When the Ta(Hf)–H(i) pair in m-HfO2 (charge +1, spin 1/2, about C1 symmetry, nucleus: Hf with 7 O at 2.04 to 2.24 Å, 3.37 Å from the atom with the most spin) is calculated with r²SCAN on HSE06 geometries (remark: this charge is never the stable one), the net spin on the atom (in its Voronoi cell) is 0.015 electrons. When the Pt(Si)–Sn(Si) pair in Si-I (charge +1, spin 1/2, about Cs symmetry, nucleus: Si with 4 Si at 2.34 to 2.36 Å, 6.14 Å from the atom with the most spin, mean of 2 alike) is calculated with DD-PBE0 on HSE06 geometries, the net spin on the atom (in its Voronoi cell) is 0.037 electrons. When the complex formed by substitutional vanadium on the Si site and a Si vacancy defect in 4H-SiC (4H polytype, charge -1, spin 1, on the hexagonal site of Si and the quasi-cubic site of Si, about Cs symmetry, nucleus: Si with 4 C at 1.83 to 1.90 Å, 3.7 Å from the atom with the most spin, mean of 2 alike) is calculated with DFT-HSE06, the net spin on the atom (in its Voronoi cell) is 0.002 electrons, the net s spin on the atom (in its PAW sphere) is -0.003 electrons, the net p spin on the atom (in its PAW sphere) is -0.006 electrons and the net d spin on the atom (in its PAW sphere) is 0.007 electrons. When the La(Zr)–Ta(Zr) pair in monoclinic ZrO2 (charge +1, spin 1/2, about C1 symmetry, nucleus: Zr with 7 O at 2.01 to 2.38 Å, 2.22 Å from the atom with the most spin) is calculated with DD-PBE0 on HSE06 geometries (remark: a lower, rearranged state exists), the net spin on the atom (in its Voronoi cell) is 0.000 electrons.